DFT results

zinc-blende aluminum phosphide in No. 216 / HSE06@PBE / theoretical band-gap energy: 2.30 eV; vs lab value: band gap 2.43 eV
PbZnSe2 in P-6m2 / HSE06 / theoretical band-gap energy: 0.66 eV